bare hexagonal La2O3(0001), surface O atom (bonded to 4 La; 1.1 Å below the adsorbate-free surface's top heavy atom) beside reacted EtSH (split into C2H5S (on La) and H (on O)), coverage 0.83 per nm² / r²SCAN+rVV10 (remark: other products may be lower) / shortest O–La bond length 2.36 Å / longest O–La bond 2.41 Å